According to ωB97M-V//ωB97X-D3(BJ), the gas-phase reaction Ru(C2H5)Cp(CO)2 + Si(OH)(NH2)3 → Ru(OSi(NH2)3)Cp(CO)2 + C2H6 (second reactant: a molecular model of a silanol on nitride; surface modeled: silicon nitride) (remark: not checked against measurements) has a 298 K reaction enthalpy of -3.1 kJ/mol, a Gibbs free energy of reaction at 100 °C and 1 bar of 10.1 kJ/mol, a Gibbs free energy of reaction at 200 °C and 1 bar of 14.6 kJ/mol, a Gibbs free energy of reaction at 300 °C and 1 bar of 19.2 kJ/mol and a Gibbs free energy of reaction at 400 °C and 1 bar of 24.0 kJ/mol.
At the CCSD(T)//PBE0-D3(BJ) level, the gas-phase reaction RhHF2 → RhF + HF (remark: not checked against measurements; spin-orbit coupling is treated only roughly; a large T1 diagnostic; the program warned about an electronic state) shows a ΔH_298K for the reaction of 45.0 kJ/mol.
At the PW6B95-D3(BJ)//ωB97X-D3(BJ) level, the gas-phase reaction HfCl4 + Si(OH)(CH3)(OSiH3)2 → Hf(OSi(CH3)(OSiH3)2)Cl3 + HCl (second reactant: a molecular model of a silanol beside a methyl; surface modeled: a low-k organosilicate) (remark: not checked against measurements) shows a 298 K reaction enthalpy of -22.6 kJ/mol.
At the CCSD(T)//PBE0-D3(BJ) level, the gas-phase reaction Te(SiMe3)2 + HF → Te(SiMe3)F + SiHMe3 (remark: not checked against measurements) shows a ΔH_298K for the reaction of 134.9 kJ/mol.
According to ωB97M(2)//PBE0-D3(BJ), the gas-phase reaction Al(N(CH3)2)Cl2 → AlCl2 + N(CH3)2 (remark: not checked against measurements) has a ΔH_298K of reaction of 394.9 kJ/mol.
At the ωB97M(2)//PBE0-D3(BJ) level, the gas-phase reaction V(NEtMe)4 + HF → VF(NEtMe)3 + HNEtMe (remark: not checked against measurements) shows a ΔH_298K for the reaction of -73.1 kJ/mol.
At the ωB97M-V//ωB97X-D3(BJ) level, the gas-phase abstraction Cu(iPr-amd) + H → Cu(CH3CH(CH3)NC(CH3)NC(CH3)CH3) + H2 (iPr-amd: N,N'-diisopropylacetamidinate) (remark: this method missed its lab check on transition metals' reaction enthalpies) shows a 298 K reaction enthalpy of -88.1 kJ/mol, a Gibbs free energy of reaction at 100 °C and 1 bar of -93.3 kJ/mol, a Gibbs free energy of reaction at 200 °C and 1 bar of -95.5 kJ/mol, a Gibbs free energy of reaction at 300 °C and 1 bar of -97.8 kJ/mol and a Gibbs free energy of reaction at 400 °C and 1 bar of -100.2 kJ/mol.
At the PBE0-D3(BJ)//ωB97X-D3(BJ) level, the gas-phase reaction of Ru(dmbd)(CO)₂ with SiH₂Cl₂ yielding Ru(SiH₂Cl)(dmbd)Cl(CO)₂ via oxidative addition (dmbd: 2,3-dimethylbutadiene) (remark: the same calculation in ωB97M-V missed its lab check on transition metals' reaction enthalpies) shows a 298 K reaction enthalpy of -60.9 kJ/mol.